MnBiSbTe4, sheet, +1.2% biaxial strain in its plane
functional: PBE+U
ionization potential (IP): 4.83 eV

hcp tantalum
functional: PBEsol
mean density of states in a window of roughly ±0.2 eV centred on E<sub>F</sub>: 1.232 states/eV per atom
average v<sub>F</sub>: 5.043 10⁵ m/s

CuPt-ordered In2AsSb in R3m
functional: PBEsol
volume per atom: 31.4 A^3/atom

NbMo<sub>3</sub>S<sub>7</sub>Se in No. 156
functional: PBE+D3(BJ)
volume per atom: 17.8 A^3/atom

HfSiSe in P4/nmm, -2% biaxial strain in the (001) plane
functional: PBE+SOC
calculated band-gap energy: 0.00 eV

Cr<sub>3</sub>Ga<sub>2</sub>C in No. 213
functional: PBE
heat of formation: 0.00 eV atom⁻¹

Ni<sub>6</sub>GeSi in No. 123, under biaxial strain of -3% in the (001) plane, other dimensions fixed
functional: optB88-vdW
remark: doubtful
mean density of states in a window of roughly ±0.2 eV centred on E<sub>F</sub>: 0.445 states/eV per atom

ZnGeN2 in P3m1, +2.4% uniaxial strain along [11-20], other dimensions held
functional: PBEsol
remark: doubtful: the gap is so narrow that the bands may be crossed or inverted
calculated band-gap energy: 0.02 eV
experiment: ZnGeN2 (Pna21): band gap = 3.4 eV (vapor-liquid-solid grown, photoluminescence)